an extra S atom in amorphous Ta36Si14N50, mean over cells, without zero-point energy
functional: PBEsol on rescaled r²SCAN geometries
remark: not checked against measurements; a most stable site has a host atom moved to another place, and a lower one may have been missed; a cell of the glass isn't fully settled; a learned potential made the glass
solution energy at the most stable site (per atom, from triplet S2 gas): -2.02 eV